* Li2Ca2NdLuF12 (P3, no. 143): r²SCAN0 volume 11 Å³ per atom
* Cd3InCr8AsS15 (Pm, no. 6): r²SCAN calculated band gap 0.8 eV
* PdCrSe3 (P2/m, no. 10): r²SCAN+rVV10 volume 21 Å³ per atom
* NaLiS (P6_3/mmc, no. 194): r²SCAN+rVV10 net moment 0.0 μB per atom
* o-LiBH4: r²SCANh mean energy to give off all its H2 0.91 eV per molecule, mass that it can give off as H2 18.51 %
* YNbF6 (P-1, no. 2): r²SCAN density 4.13 g/cm³, energy above competing phases 85 meV/atom, cohesive energy 5.69 eV/atom
* Na3VO4·3H2O (R3): r²SCAN shear modulus 26 GPa, Young's modulus 66 GPa
* Sr2Bi3RuO12 (C2, no. 5): r²SCAN density 6.52 g/cm³, energy above competing phases 23 meV/atom, cohesive energy 4.35 eV/atom
* NiSc2Ti3N6 (C2/m, no. 12), double counting: fixed, bands: pbesol, kelvin: 600: PBEsol+DMFT at 600 K with a fixed double counting magnetic ions' share of the states at the poorer edge of the gap by DMFT, taken as 0 if there is no gap or a wide band sets it 0.00 %
* LaYMgO4 (P4_122, no. 91): r²SCAN net moment 0.0 μB per atom
* Sc2Zr4O8Se2S (P-3m1, no. 164), scheme: MBD-FI, parts: layers: HSE06+TS (on r²SCAN+rVV10's structures) exfoliation energy in HSE06+TS 39.3 meV/Å²
* K5AgO2S (P4/mmm), (100) surface: r²SCAN+rVV10 surface energy 0.3 J/m²
* TeO2 (I-42d): HSE06 calculated band gap 3.1 eV [expt.: TeO2 (α, P41212): optical gap 3.75 eV]
* SrCaMoO5 (P2_1/c, no. 14): r²SCAN energy of formation -2.8 eV per atom
* MoSi (P4/nmm, no. 129): r²SCAN density 7.40 g/cm³, energy above competing phases 57 meV/atom, cohesive energy 5.52 eV/atom, states at Fermi level 0.30 per eV per atom
* TiAsO3 (C2, no. 5): r²SCAN+U+rVV10 volume 13 Å³ per atom
* Fe2GaCrO6 (Cm, no. 8): r²SCAN density 5.09 g/cm³, energy above competing phases 32 meV/atom, cohesive energy 5.21 eV/atom
* Gd2MoO5 (C2/m, no. 12): r²SCAN energy of formation -3.2 eV per atom
* KMn2F7 (Cmce, no. 64): r²SCAN+U net moment 0.0 μB per atom
* LaYIrO5 (C2/m, no. 12): r²SCAN+rVV10 density 7.32 g/cm³, energy above competing phases 51 meV/atom, cohesive energy 6.54 eV/atom, states at Fermi level 0.12 per eV per atom
* Na3Li2Fe3Zr2Ti2O15 (P3, no. 143): HSE06 calculated least direct gap 3.38 eV
* MoP4 (Pmc21), no spin: r²SCAN+rVV10 energy of formation -0.3 eV per atom
* Sr3Ti2VN6 (Pmmn): PBEsol shear modulus 43 GPa, Young's modulus 117 GPa
* La2Ge2VN5 (P-1, no. 2): r²SCAN density 5.67 g/cm³, energy above competing phases 365 meV/atom, cohesive energy 5.14 eV/atom